reaction of gaseous BH(CH3)2 with BH3 to give two molecules of BH2CH3; collision-limit rate theory on CCSD(T)//ωB97X-D3(BJ) (remark: not checked against measurements; no saddle was found, and the real rate may be far lower; the pair may be trapped as a complex); log10 k_∞ at 100 °C (upper limit, k_∞ in cm³ molecule⁻¹ s⁻¹) -9.3; log10 k_∞ at 200 °C (upper limit, k_∞ in cm³ molecule⁻¹ s⁻¹) -9.2; log10 k_∞ at 300 °C (upper limit, k_∞ in cm³ molecule⁻¹ s⁻¹) -9.2; log10 k_∞ at 400 °C (upper limit, k_∞ in cm³ molecule⁻¹ s⁻¹) -9.1
metathesis reaction ScBr3 + GeH4 → ScHBr2 + GeH3Br in the gas phase; collision-limit rate theory on PBE0-D3(BJ)//ωB97X-D3(BJ) (remark: not checked against measurements; no saddle was found, and the real rate may be far lower); log10 k_∞ at 100 °C (upper limit, k_∞ in cm³ molecule⁻¹ s⁻¹) -28.8; log10 k_∞ at 200 °C (upper limit, k_∞ in cm³ molecule⁻¹ s⁻¹) -24.3; log10 k_∞ at 300 °C (upper limit, k_∞ in cm³ molecule⁻¹ s⁻¹) -21.3; log10 k_∞ at 400 °C (upper limit, k_∞ in cm³ molecule⁻¹ s⁻¹) -19.2
gas-phase reaction ScBr2I + HI → ScBrI2 + HBr; collision-limit rate theory on ωB97M-V//ωB97X-D3(BJ) (remark: this method missed its lab check on rates; no saddle was found, and the real rate may be far lower); log10 k_∞ at 100 °C (upper limit, k_∞ in cm³ molecule⁻¹ s⁻¹) -11.6; log10 k_∞ at 200 °C (upper limit, k_∞ in cm³ molecule⁻¹ s⁻¹) -11.1; log10 k_∞ at 300 °C (upper limit, k_∞ in cm³ molecule⁻¹ s⁻¹) -10.8; log10 k_∞ at 400 °C (upper limit, k_∞ in cm³ molecule⁻¹ s⁻¹) -10.6
gas-phase reaction ScBrF2 + HF → ScF3 + HBr; collision-limit rate theory on ωB97M-V//ωB97X-D3(BJ) (remark: this method missed its lab check on rates; no saddle was found, and the real rate may be far lower); log10 k_∞ at 100 °C (upper limit, k_∞ in cm³ molecule⁻¹ s⁻¹) -9.3; log10 k_∞ at 200 °C (upper limit, k_∞ in cm³ molecule⁻¹ s⁻¹) -9.3; log10 k_∞ at 300 °C (upper limit, k_∞ in cm³ molecule⁻¹ s⁻¹) -9.2; log10 k_∞ at 400 °C (upper limit, k_∞ in cm³ molecule⁻¹ s⁻¹) -9.2